DFT results

Within SevenNet-l3i5 (machine-learned potential), C2CrMo3 (Fmm2, #42) is found to have a ΔH_f of 0.10 eV atom⁻¹.
the AsLa2Pd (001) surface (Cmcm, #63) (4.4 Å film) was studied in PBEsol, where its vacuum work function equals 2.88 eV.
Within mBJ, Mg3S2Te (Cm, #8) is found to have a hole effective mass (harmonic mean over directions) of 0.820 m_0.
the Au3In2Pt (100) surface (C2/m, #12) (19.0 Å film) was studied in r²SCAN+SOC, where its density of electronic states g(E) within roughly 0.2 eV on either side of the Fermi level equals 0.307 states/eV per atom.
the Ca2N2Sr (11-20) surface (P-3m1, #164) (11.8 Å film) was studied in PBEsol, where its E_surf equals 1.04 J/m².
A neutral indium vacancy defect (Vac_In) in In2N4NbTa (P-6m2, #187) (32-atom cell) was studied in r²SCAN, where its density of electronic states g(E) within roughly 0.4 eV on either side of the Fermi level equals 0.278 states/eV per atom.
Cl4Cu2KLi (I222, #23) was studied in HSE06, where its theoretical energy gap equals 3.70 eV.
Within PBEsol, zinc on the nickel site (Zn_Ni) (5-fold site) in As2Ni2U (Cmme, #67) (1 in 12) is found to have a density of electronic states g(E) within roughly 0.4 eV on either side of the Fermi level of 1.459 states/eV per atom, a spin polarisation in the vicinity of the Fermi level of 68.63 %, a total magnetization of the cell of 13.3 μ_B and a maximum local spin moment of 2.154 μ_B.
Au4CoRu4 (I4/mmm, #139) was studied in MACE-MPA-0 (machine-learned potential), where its Voigt–Reuss–Hill shear modulus equals 65.38 GPa, its Young's modulus E in the Hill approximation equals 174.7 GPa, its single-crystal elastic constant C11 equals 239.6 GPa, its single-crystal elastic constant C12 equals 130.6 GPa, its single-crystal elastic constant C13 equals 153.8 GPa and its single-crystal elastic constant C33 equals 242.1 GPa.
BeSeTeZn (Pmm2, #25) was studied in HSE06, where its lattice parameter along the a axis equals 3.971 Å, its cell parameter along the b axis equals 4.006 Å and its length of lattice vector c equals 5.707 Å.
A nanosheet of SSe3Sn2 (Cm, #8) (2 layers) was studied in HSE06+D3 (remark: doubtful), where its ionization potential equals 6.51 eV.
Within r²SCAN, the Fr2RbSb (0001) surface (P63/mmc, #194) (12.0 Å film) is found to have a CBM depth below vacuum of 1.50 eV.
Within PET-OMat-S (machine-learned potential), Ga3NbZr4 (I4/mcm, #140) is found to have a volume per atom of 19.5 Å³/atom.
Br5IIn2K2 (P1, #1) was studied in HSE06, where its theoretical energy gap equals 2.11 eV.
Within r²SCAN+rVV10, nickel on the aluminum site (Ni_Al) in Al2Pt4ScY (P-6m2, #187) (1 in 8) is found to have a density of electronic states g(E) within roughly 0.4 eV on either side of the Fermi level of 0.488 states/eV per atom.
the Ag3F2S (010) surface (Immm, #71) (9.8 Å film) was studied in MS-B86bl (remark: doubtful: it includes the strain energy of another functional's geometry), where its E_surf equals 0.14 J/m².
Within r²SCAN, Co5FeMn (P2/m, #10) (remark: doubtful) is found to have a ΔH_f of 0.03 eV atom⁻¹.
Within r²SCAN, CaInPd (P31m, #157) is found to have a lattice parameter along the a axis of 7.512 Å and a length of lattice vector c of 4.150 Å.
As substituting for P in SrFe2P4 (I4/mmm) (1 in 16) was studied in SG4 (remark: doubtful: it includes the strain energy of another functional's geometry), where its substitution energy equals 0.77 eV.
Within HSE03, a neutral sulfur vacancy defect (Vac_S) (site 1 of 4) in Mo3S8Ti (Pmm2, #25) (24-atom cell) is found to have a density of electronic states g(E) within roughly 0.4 eV on either side of the Fermi level of 0.146 states/eV per atom.
Within PBEsol, AlCaGaZn2 (Imm2, #44) is found to have a compression modulus of 66 GPa.
Within HLE16, B5P2AsBiSb (P1) is found to have a mean clamped-ion dielectric constant of 10.78 and a direction-averaged n(0) of 3.284.
Within PBEsol, Ru5Sn7 (I4mm) is found to have a compression modulus of 146 GPa.
Within rVV10, a nanosheet of CaF12Sb2 (C2, #5) (1 layer) (remark: doubtful) is found to have a hole effective mass (harmonic mean over directions) of 5.225 m_0.